DFT results

Mo2SSe2Te (space group Cm)
functional: HISS
calculated band gap: 1.3 eV

Bi1 Pt1 S1(001) (space group P2₁3), 6.3 Å thick layer
functional: r2SCAN meta-GGA
calculated band gap: 0.4 eV

Ge1 Ni3 Ta2(101̄0) (space group P6₃/mmc), 8.4 Å thick layer
functional: HSE06 hybrid DFT
calculated band gap: 0.0 eV

Fe1 Sb3 Se3 Te1 Y8 (space group C2/m)
functional: DFT (PBEsol)
calculated band gap: 0.0 eV

NbW3Mo (space group Fmm2)
functional: HSE06 hybrid DFT
calculated band gap: 0.0 eV

Cd2 Mg2 S1 Te3(010) (space group Cm), 6.7 Å thick layer
functional: HISS
calculated band gap: 3.1 eV

BeCdSSe (space group P3m1), (11-20) surface, 17.1 Å film
functional: DFT (PBEsol)
calculated band gap: 1.3 eV

Cd2 Mg1 S1 Te2 (space group Immm)
functional: DFT (PBEsol)
calculated band gap: 0.0 eV

Ag1 Cu1 S4 Sn1 Zn1 (space group P2₁)
functional: r²SCAN-L
remark: doubtful: the gap is so narrow that the bands may be crossed or inverted
calculated band gap: 0.1 eV
observed: Ag1 Cu1 S4 Sn1 Zn1 (phase not stated): band gap 1.4 eV

Mg2 Pd4 Sn3, (001) thin film, ~9 Å thick ({0001} of the parent hexagonal lattice), outermost Sn replaced by Ga
functional: HSE12s
calculated band gap: 0.0 eV

PtSbSe (space group Pmn21), (100) surface, 10.2 Å film
functional: r²SCAN+D3(BJ)
calculated band gap: 0.0 eV

Cr1 Pt5(010) (space group Cmmm), 5.8 Å thick layer
functional: HSE06 hybrid DFT
calculated band gap: 0.0 eV

Al1 Pt8(100) (space group I4/mmm), 16.5 Å thick layer
functional: HSEsol
calculated band gap: 0.0 eV

Bi1 Mg5 (space group P6̄2m)
functional: rMS-RPBEl
calculated band gap: 0.0 eV

Ba1 Ca1 O6 Sr1 Tc1 (space group I4̄)
functional: DFT-LDA
calculated band gap: 0.0 eV

O6 Sn1 Ta2(010) (space group C2/m), 5.8 Å thick layer
functional: r2SCAN meta-GGA
calculated band gap: 3.1 eV

As2 Hf1 Ni1(001) (space group Pnma), 19.4 Å thick layer
functional: DFT (PBEsol)
calculated band gap: 0.0 eV

C1 Cr2 Pd2(101̄1) (space group R3̄m), 9.6 Å thick layer
functional: HSE06 hybrid DFT
calculated band gap: 0.0 eV

UPtIn (space group P-62m)
functional: HSE06 hybrid DFT
calculated band gap: 0.0 eV

Al2 Ga3 N1 P4, (010) thin film, thickness t ≈ 8 Å (ordered-cell indices)
functional: HSEsol
calculated band gap: 2.2 eV

Al8 Cu1 Ru3 (space group C2/m)
functional: optB86b-vdW
calculated band gap: 0.0 eV

BiAlTe3 (space group P21/m), (010) surface, 12.4 Å film
functional: HLE17
calculated band gap: 1.4 eV

Ga2 Ni1 Y1(001) (space group Cmcm), 13.1 Å thick layer
functional: r2SCAN meta-GGA
calculated band gap: 0.0 eV

IrPtNi2Al4 (space group I4mm), (100) surface, 10.1 Å film
functional: HSE06 hybrid DFT
calculated band gap: 0.0 eV

Al1 Cu2 In1 Te4(100) (space group I4̄2m), 15.2 Å thick layer
functional: HSE06 hybrid DFT
calculated band gap: 1.3 eV

Ba1 Cu1 Sr2(112̄0) (space group R3̄m), 6.5 Å thick layer
functional: HSE06 hybrid DFT
calculated band gap: 0.0 eV

Nb1 W1(100) (space group P4/nmm), 11.3 Å thick layer
functional: DFT-LDA
calculated band gap: 0.0 eV

In3 Pt2(101̄0) (space group P3̄m1), 3.9 Å thick layer
functional: DFT (PBEsol)
calculated band gap: 0.0 eV

Cu3 Ga2 Sc1(101̄0) (space group P6₃/mmc), 10.7 Å thick layer
functional: r2SCAN meta-GGA
calculated band gap: 0.0 eV

Pd5Sn2 (space group Ibam)
functional: HISS
calculated band gap: 0.0 eV

Ge1 Hf1 Ta1 (space group P4/nmm)
functional: HSE06 hybrid DFT
calculated band gap: 0.0 eV

H6 Hf1 K2(101̄0) (space group P6̄2m), 5.4 Å thick layer
functional: HSE06 hybrid DFT
calculated band gap: 3.7 eV